At the DFT-PBEsol level, Pb2Rb2Se4Sr [No. 12] shows a hole effective mass (harmonic mean over directions) of 0.944 m0, a Voigt–Reuss–Hill shear modulus of 9.22 GPa, a VRH Young's modulus of 23.87 GPa, a ν (Hill average) of 0.295 and a longitudinal wave velocity of the polycrystalline aggregate of 2.414 km/s.